Simulation summary

Q: What does r2SCAN give for NbRuAs (Pnma)?
A: The bulk resistivity times mean free path along the axis where the product is largest is 64.9 ×10⁻¹⁶ Ω m².

Q: What does r2SCAN give for Y2WO6 (P212121)?
A: The electron effective mass along a is 3.0 m₀, the effective mass of electrons along the crystallographic b axis is 3.3 m₀ and the conduction-band effective mass along c is 27 m₀.